{"compound": "cubic Dy₂O₃", "system": "Nb_Dy center, Wyckoff 8a site, 6-fold coordinated by O, mean neighbour distance 2.28 Å", "method": "HSE06", "nearest-neighbour Nb–O distance, charge state +2 [Å]": 2.01, "Δr(Nb) from the lattice site, q = +2 [Å]": 0.00, "nearest-neighbour Nb–O distance, charge state +1 [Å]": 2.08, "Δr(Nb) from the lattice site, q = +1 [Å]": 0.00, "nearest-neighbour Nb–O distance, charge state 0 [Å]": 2.16, "Δr(Nb) from the lattice site, q = 0 [Å]": 0.00}